amorphous SiO2 with 4.1 F per nm², etch step (*O)2SiF2 + Cl(g) → (*O)SiClF2 + *O• (Cl• breaking the Si-O back bond, from the Si side; once the site has reacted with 1 HF), at a site where one Si atom starts bonded to F at 1.56, F at 1.57, O at 1.60, O at 1.60 Å, 1.45 nm² cell by ωB97M-V//r2SCAN+rVV10 (remark: r2SCAN+rVV10 missed its lab check on barriers; one patch of a glass that a learned potential made; one site of one small amorphous model; semilocal DFT tends to lower or remove radicals' barriers; the surface is metastable, as it has a lower form) → energy barrier from the adsorbed state 1.53 eV, overall activation energy, taken as the largest climb from any state to a later one 1.53 eV